Task: estimate the PET-MAD-S 1.6 (machine-learned potential) result for Sr2CaMoO6 in Fm-3m (in the unit cell of Ba2CaMoO6).
Answer: elastic constant C11 211.1 GPa, elastic constant C12 42.85 GPa and elastic constant C44 -92.19 GPa

Task: estimate the SevenNet-l3i5 (machine-learned potential) result for KB12Si in P4/mmm.
Answer: elastic constant C11 291.4 GPa, elastic constant C12 55.05 GPa, elastic constant C13 56.06 GPa, elastic constant C33 290.2 GPa and elastic constant C44 -56.36 GPa